Task: estimate the r²SCAN+rVV10 result for AgLaSb (space group P6₃/mmc, #194).
Answer: real part ε1 of the complex permittivity for 633 nm light 13 and ε2 at 633 nm 21